Q: What does DFT-PBEsol give for CdO₅RhSr₂ [Immm] (-2.25% biaxial strain in the (001) plane)?
A: The volume is 13.5 Å³/atom.

Q: What does DFT-r2SCAN give for BaCdNaSb [P4/nmm]?
A: The volume is 33.3 Å³/atom.